r2SCAN+rVV10//rev-vdW-DF2 run on ScBr3* → ScBr2* + Br* on Al/Sc-terminated Al3Sc(111) (remark: this method puts whole depositions too far uphill) finished: reaction energy (each species adsorbed separately) = 0.68 eV
HSE06 ΔSCF on r2SCAN+rVV10 geometries run on hydroxylated α-Al2O3(0001) surface with 15.3 bridging OH groups per nm², C atom (bonded to 3 H and Al; one of 2 alike) of intact adsorbed AlMe2Cl, coverage 0.73 per nm² (remark: its lab check passed, but had no case like this) finished: core-level C 1s binding energy (from the vacuum level of the adsorbate-free surface, calibrated to one measured line) = 287.38 eV
DFT-HSE06 run on Pca2₁ HfO2 with Si on 3.12% and Sn on 3.12% of the cation sites, stress-free, one quasi-random Hf30SiSnO64 cell (remark: not checked against measurements) finished: Hill bulk modulus = 177 GPa, Hill shear modulus = 99 GPa
r2SCAN+rVV10 run on free-standing Hf0.5Zr0.5O2 slab (parent phase: monoclinic P21/c, orientation: (101), cation layers: 12), Hf and Zr in alternate planes, bare (remark: not checked against measurements; the k-mesh can miss a band edge) finished: ionisation energy (mean of both faces) = 6.24 eV, electron affinity (mean of both faces) = 1.85 eV, calculated band gap (counting any surface states) = 4.38 eV
ωB97M-V/SMD//B3LYP-D4 run on third intermediate in the aqueous cleavage of the Si-N bond of Si(OH)-NH at a corner of the cage Si4(NH)6, whose other corners bear H (a cluster model of silicon nitride) by water (helped by H3PO4), 3 further explicit waters, etchant at 1 mol/L, associative path; at this point: adduct finished: Si-N Wiberg bond order (bond to the leaving group) = 0.43, intrinsic atomic orbital charge on the central Si = 1.73 e, intrinsic atomic orbital charge on the leaving N = -0.94 e
r2SCAN+rVV10 run on vacancy-compensated Ti-doped rocksalt GaN (Ti on 18.8% and vacancies on 6.25% of all cation sites), stress-free, one quasi-random Ga36Ti9N48 cell (remark: not checked against measurements) finished: lattice constant a = 4.220 Å
HISS run on wurtzite gallium nitride, interstitial Au, net spin 0 μB at charge +1 and 1 μB at charge 0, in a metastable form at charge +1 finished: mass-weighted displacement ΔQ between the charge states (+1/0) = 5.44 amu^½ Å, largest displacement of an atom between the charge states (+1/0) = 0.60 Å
rev-vdW-DF2 run on reaction Mo(NH3)* → Mo* + NH3* on Mo/N-terminated β-Mo2N(001) (remark: this method puts whole depositions too far uphill; the program warned about an electronic state) finished: reaction energy (each species adsorbed separately) = 0.13 eV
RPBE on rescaled r2SCAN geometries run on VSi2 (vanadium disilicide) in P6_222, isolated 0.84 nm thick (0001) slab, 4 atomic layers, 300 K, current along [10-10] (remark: not checked against measurements) finished: ballistic conductance per width (Fermi level shifted by -0.2 eV) = 4.23 G₀/nm, ballistic conductance per width (Fermi level shifted by -0.1 eV) = 3.71 G₀/nm, ballistic conductance per width (Fermi level shifted by +0.1 eV) = 4.79 G₀/nm, ballistic conductance per width (Fermi level shifted by +0.2 eV) = 4.69 G₀/nm
transition-state theory on rev-vdW-DF2//r2SCAN+rVV10 run on hydroxylated wurtzite ZnO(0001) with 5.6 bridging OH/nm², reaction O-GaMe2* + H2O → O-GaMe(OH)* + CH4 (co-reactant's ligand exchange; following O-H* + GaMe3 → O-GaMe2* + CH4; the grafted Ga is bonded to one O and one OH of the surface), 1.08 nm² cell (remark: r2SCAN+rVV10 missed its lab check on barriers; the barrier may be largely the molecule's release from another site; the polar slab has an unscreened field) finished: log10 of the rate of crossing the barrier in s⁻¹ (from the gas at 1 Torr, per free site, 200 °C) = 0.7, log10 of the rate of crossing the barrier in s⁻¹ (from the gas at 1 Torr, per free site, 300 °C) = 0.8, log10 of the rate of crossing the barrier in s⁻¹ (from the gas at 1 Torr, per free site, 400 °C) = 0.9, log10 of the rate constant of crossing the barrier in s⁻¹ (from the adsorbed state, 100 °C) = -2.2, log10 of the rate constant of crossing the barrier in s⁻¹ (from the adsorbed state, 200 °C) = 1.0, log10 of the rate constant of crossing the barrier in s⁻¹ (from the adsorbed state, 300 °C) = 3.1
DFT-r2SCAN run on HfO2 (hafnium oxide) in P2_1/c, (001) surface, baddeleyite structure, axes a < b < c, β = 100°, 15.6 Å slab, relaxed in the 1×1 cell, cut between atomic planes 0.21 Å apart, with O outermost on both sides, for the Hf atom 1.16 Å below the outermost atom finished: outward displacement from the bulk site = 0.12 Å, lateral displacement from the bulk site = 0.06 Å, Bader charge = 2.60 e, shortest Hf-O distance = 1.999 Å
PBEsol ΔSCF on r2SCAN+rVV10 geometries run on ZrO2(-111) (monoclinic, hydroxylated, bridging OH at 4.5 nm⁻²), surface Zr atom (bonded to 7 O; 1.6 Å below the adsorbate-free surface's top heavy atom) beside reacted HCOOH (split into CHO2 (on Zr) and H (on O)), coverage 0.75 per nm² (remark: its lab check passed, but had no case like this; its calibration, in a metal, may not carry over; other products may be lower; less sure for a transition metal in a compound) finished: core-level Zr 3d5/2 binding energy (from the vacuum level of the adsorbate-free surface, calibrated to one measured line) = 185.58 eV
ωB97X-D3(BJ) run on gaseous Nb(SiF3)F4 finished: dipole moment = 1.93 D
r2SCAN-D4//ωB97X-D3(BJ) run on electron-attachment-induced cleavage of vapor-phase Nb(SiH3)F4 into neutral Nb(SiH3)F3 and the atomic fluorine anion (remark: not checked against measurements) finished: thermochemical threshold energy at 0 K = 2.13 eV
PBE0-D3(BJ)//ωB97X-D3(BJ) run on Rh(CH2CHCH2)3 + AlI3 → Rh(CH2CHCH2)2I + Al(CH2CHCH2)I2 (gas-phase ligand exchange) (remark: not checked against measurements) finished: reaction enthalpy at 298 K = 39.5 kJ/mol
r2SCAN-D4/SMD//B3LYP-D4 with no outer waters run on the aqueous conversion of [In(HO2)2(H2O)5]⁺ (capped octahedral, singlet, ligand bound by 2 O, protonated at O ×2) to [In(HO2)(H2O2)(OH)(H2O)3]⁺ (octahedral, singlet, ligand bound by 1 O and 1 OH, protonated at O ×2 and coordinated O), balanced by liquid water; ligand, in any protonation state: peroxide (remark: not checked against measurements) finished: standard Gibbs energy change at 25 °C = -8.3 kJ/mol